Calculated properties

rev-vdW-DF2//r2SCAN+rVV10 predicts that the reaction HfCp(NMe2)3 → Hf(C5H5)(NMe2)2* + NMe2* (HfCp(NMe2)3 = (cyclopentadienyl)tris(dimethylamido)hafnium) at a full inhibitor layer of CF3COOH (bound by CF3COOH → C2O2F3* + ½ H2; 6.3 per nm²), less one molecule per cell, on clean (0001) facet of Ru (cell footprint 1.57 nm²) (remark: not checked against measurements; an unconfirmed saddle; the inhibitors move aside, over an unknown barrier) has a transition-state energy (relative to the separated reactants) of 1.37 eV and a shift of the transition-state energy by the inhibitor (inhibited less uninhibited surface, each at its best site) of 3.15 eV.
CCSD(T)//PBE0-D3(BJ) predicts that the gas-phase reaction BHCl2 → BCl2 + H (remark: not checked against measurements) has a reaction enthalpy at 298 K of 437.8 kJ/mol.
ωB97M-V//r2SCAN+rVV10 gives HfCp(NMe2)3 adsorbed on bare amorphous InGaZnO4 (molecular adsorption, coverage 0.86 nm⁻²) (remark: not checked against measurements; one small patch, and a learned potential made the glass) an adsorption energy (negative if bound) of -3.74 eV.
ωB97M-V//ωB97X-D3(BJ) gives an intermediate of the gas-phase addition MoO2Cl2 + BH3 → MoH(O)(BH2O)Cl2 (singlet, with both the old and the new bonds) (remark: not checked against measurements) an enthalpy at 298 K relative to the separated reactants of -72.0 kJ/mol.
rev-vdW-DF2 predicts that CCHCHCHCCHCHC adsorbed on the Rh(111) surface precovered with 4.0 × 10^14 N atoms/cm² (1.01 nm² of surface per periodic cell) (remark: this method missed its lab check on clean surfaces; the layer rearranges into a higher form than its reference, and a lower one may exist) has a formation energy (against CH4(g) and H2(g)) of 8.40 eV and a change in adsorption energy from the clean surface (positive if weaker) of 1.00 eV.
r2SCAN on HSE06 geometries predicts that the complex formed by a C dopant on a N site and a Ge dopant on a Si site (CN–GeSi) in beta-Si3N4 (space group No. 176) (charge 0, spin 1/2, on the N site with 3 Si at a mean 1.73 Å, about Cs symmetry, nucleus: C with 2 Si at 1.80 Å and 1 Ge at 1.86 Å, part of the defect and with the most spin) (remark: in a test radical the isotropic part was over 25% off the all-electron value) has an isotropic ¹³C hyperfine coupling a of 116 MHz and an axial ¹³C hyperfine coupling b (A∥ = a + 2b) of 68.3 MHz.
rev-vdW-DF2//r2SCAN+rVV10 predicts that the reaction O-H* + SiMe3Cl → O-SiMe3* + HCl (first ligand exchange) on hydroxylated α-Al2O3(0001), with 15.3 bridging OH per nm² (1.37 nm² cell) (remark: not checked against measurements) has an adsorption energy before reaction (negative if bound) of -0.46 eV, a reaction energy (from the separated reactants to the separated products) of 0.35 eV and a reaction energy (from the separated reactants to the separated products, at the best site found) of 0.19 eV.
HSE06 hybrid DFT gives the complex formed by an As dopant on a Si site and a P dopant on a Si site (AsSi–PSi) in alpha-quartz SiO2 (charge -1, spin 1/2, about C1 symmetry, nucleus: Si with 4 O at 1.59 to 1.63 Å, 3.11 Å from the atom with the most spin) (remark: this charge is never the stable one) a net spin on the atom (in its Voronoi cell) of 0.004 electrons, a net s spin on the atom (in its PAW sphere) of 0.002 electrons, a net p spin on the atom (in its PAW sphere) of 0.002 electrons and a net d spin on the atom (in its PAW sphere) of 0.001 electrons.
HSE06-D3//r2SCAN+rVV10 gives SiCl2 adsorbed on Si(100)-(2×1), with one OH and one H on each dimer, and every OH on the same side of the row (coverage 0.85 per nm², reacted: SiOHCl2 (with OH from the surface, on Si)) (remark: not checked against measurements; other products may be lower) a reactive adsorption energy from the gas (negative if exothermic) of -2.77 eV.
r2SCAN meta-GGA predicts that Mo (space group No. 229) (shear plane (112), shear direction [-1-11], isotropic tension held at 2 GPa, remaining stresses relaxed, with the hydrostatically expanded crystal as the stress and strain reference) has a stiffness of the softest long-wavelength acoustic wave (at 15.8% shear strain) of 30.3 GPa.
scalar-relativistic LDA predicts that a single gas-phase pair of neutral Ru and W atoms (b = 0 trajectory on the lowest electronic state found, as a function of relative translational energy) (remark: not checked against measurements; lacks spin-orbit coupling, which matters here) has a distance of closest approach (at 1 eV) of 1.592 Å, a distance of closest approach (at 3 eV) of 1.559 Å, a distance of closest approach (at 10 eV) of 1.477 Å, a distance of closest approach (at 30 eV) of 1.344 Å and a distance of closest approach (at 100 eV) of 1.144 Å.
r2SCAN+rVV10//rev-vdW-DF2 gives the elementary step Al(CH3)2F* + * → Al(CH3)2* + F* on RuAl(100) with Al termination (remark: this method puts whole depositions too far uphill) a reaction energy (each species adsorbed separately) of 1.01 eV.
DFT (PBEsol) predicts that the Cu vacancy on Al-terminated θ-CuAl2(001) (ideal cut, lowest-energy termination) (remark: the same calculation in r2SCAN missed its lab check on pure metals' adatoms; its lowest form is Al vacancy plus Al on Cu's site) has a migration barrier of 0.71 eV, an activation energy of diffusion, formation plus migration (stoichiometric crystal at 300 °C) of 1.61 eV and a saddle-point energy relative to the unreconstructed defect of 0.71 eV.
LAK + Landauer transport gives the CsCl-type NiAl Σ3 (111)[1-10] symmetric tilt boundary with Cl replacing Al (with 3.52 solute atoms per square nanometre) (remark: the same calculation in r2SCAN missed its lab check on pure metals' clean boundaries; the solute changed the boundary's structure; may not be converged) a specific resistance added to the clean boundary's of 0.552 fΩ m², a specific resistance of 1.27 fΩ m², a mean electron reflection probability of 57.8 % and a Landauer conductance per area of 0.4551 ×10¹⁵ S/m².
r2SCAN molecular dynamics gives the recoil ejection of Cl from the surface of hydroxylated monoclinic HfO2(-111), with 2.3 terminal OH and 2.3 bridging OH per nm², then modified (OH replaced by Cl: 0.8 per nm²) (single trajectory, topmost Cl bonded to 3 Hf atoms of the slab and given 6.254 eV of kinetic energy along the outward normal, 1.31 nm² supercell, T = 0 K) (remark: the fragment may still share charge with the slab where its flight was stopped) a gain in potential energy (at 8.8 fs) of 0.50 eV, a gain in potential energy (at 19.3 fs) of 1.31 eV, a gain in potential energy (at 28.3 fs) of 1.85 eV, a gain in potential energy (at 38.8 fs) of 2.30 eV and a gain in potential energy (at 50.8 fs) of 2.68 eV.
ωB97M-V//ωB97X-D3(BJ) predicts that the gas-phase dissociation RuCp(SiH3)(CO)2⁺ → RuCp(SiH3)(CO) + CO⁺ (remark: not checked against measurements) has a dissociation energy at 0 K of 8.24 eV.